adsorbed cyclo[CH(SiH2)CHCHCHCH] → adsorbed cyclopentadienyl + adsorbed SiH2 on MoSi2(110) in its tetragonal form, Mo/Si-terminated by rev-vdW-DF2 => Si-C distance in the transition state (breaking bond) 2.54 Å, magnitude of the transition state's imaginary frequency (rigid slab) 93 cm-1, net Bader charge on the adsorbate in the transition state -1.02 e, zero-point correction to the forward barrier -0.05 eV